Simulation summary

SnSiS4 (P-3m1) by MACE-MPA-0 (machine-learned potential) => lowest optical phonon frequency at Γ (imaginary shown as negative) -167.4 1/cm
InGa3As3Bi (No. 38) by MACE-MPA-0 (machine-learned potential) => cell volume per atom 27.5 A^3/atom
4H-Ge, (0001) biaxial strain, ε = -1% by Tersoff (force field) (remark: without LO-TO splitting) => maximum zone-center phonon frequency (no LO-TO splitting) 339 1/cm [experiment: unstrained Ge (diamond type, Fd-3m): highest zone-centre phonon = 301 cm⁻¹ (Raman scattering)]
Al3AsSb2 (No. 119) by PET-MAD-S 1.6 (machine-learned potential) => c44 42.65 GPa
delta-HAlO2 (No. 58) by MACE-MPA-0+D3(BJ) (machine-learned potential) => energy difference ΔE with respect to the Pnma phase 19.95 meV/atom
In2SeS (No. 31) by LDA => orientationally averaged effective hole mass (harmonic average) 0.573 m0
GeSi3O8 (C2/m), +3% biaxial strain in the (100) plane by rigid-ion Morse (force field) => E_strain 27.10 meV/atom, mean in-plane normal stress in the tension-positive convention 16.21 GPa
CrN (P-6m2), +3.38% shear strain between [1-100] and [11-20] by PBE => computed band-gap energy 0.00 eV
Pt4In5Ga3 (No. 215) by PBEsol => E_f -0.48 eV atom⁻¹
YGaAlN3 (No. 44) by revTPSS => cell volume per atom 11.0 A^3/atom
WNb6 (No. 69), [100] axis strained by +2.4%, remaining dimensions unchanged by PBEsol => near-Fermi-level density of states (DOS, window half-width ≈ 0.2 eV) 1.214 states/eV per atom, E_strain 7.854 meV/atom, axial stress under uniaxial loading (tensile positive) 6.827 GPa
InGaP2 (No. 156) by rSCAN => computed band-gap energy 0.86 eV [experiment: Ga0.5In0.5P (alloy, F-43m): band gap = 1.9 eV (298 K, direct, disordered, lattice-matched to GaAs, spectroscopic ellipsometry)]